DFT results

We ran HSE06+D3(BJ) on Hf$_{2}$Sn$_{2}$S$_{2}$Se$_{5}$Te (space group P3m1) (2/2 SL) (remark: doubtful: it includes the strain energy of another functional's geometry) and found that its formation energy per atom is -0.96 eV/atom.
We ran DFT (LDA) on hexagonal yttrium disilicide and found that its formation energy per atom is -0.63 eV/atom.
When molybdenum monoarsenide (space group I4$_{1}$md) is calculated with PET-MAD-S 1.6 (machine-learned potential), the formation energy per atom is -0.24 eV/atom.
When TiPtGeSi (space group Pm) is calculated with DFT (LDA) (remark: doubtful: it includes the strain energy of another functional's geometry), the formation energy per atom is -0.57 eV/atom.
When BaSr$_{2}$TeS$_{2}$ (space group Cc) is calculated with DFT-HSE06, the formation energy per atom is -2.15 eV/atom.
When Hf$_{4}$CN$_{2}$ (space group I$\bar{4}$m2) is calculated with DFT-PBEsol, the formation energy per atom is -1.42 eV/atom.
When K$_{2}$InCuCl$_{6}$ (space group Fm$\bar{3}$m) is calculated with DFT (LDA) (remark: doubtful: it includes the strain energy of another functional's geometry), the formation energy per atom is -1.48 eV/atom.
We ran DFT-PBEsol on LaFe2Sn2 (space group I4/mmm) and found that its formation energy per atom is -0.20 eV/atom.
We ran MACE-MPA-0 (machine-learned potential) on LaZrCo2SiGe (space group P2/c) (2 + 2 superlattice) and found that its formation energy per atom is -0.67 eV/atom.
When Mo$_{4}$C$_{3}$ (space group R$\bar{3}$m) is calculated with DFT-HSE06, the formation energy per atom is 0.05 eV/atom.
When Mo$_{4}$Co$_{2}$CuNi (space group Pmm2) (1/1 SL) is calculated with AM05 (remark: doubtful: it includes the strain energy of another functional's geometry), the formation energy per atom is 0.05 eV/atom.
When A15 Cr3Rh (space group Pm-3n) is calculated with DFT-r2SCAN, the formation energy per atom is 0.30 eV/atom.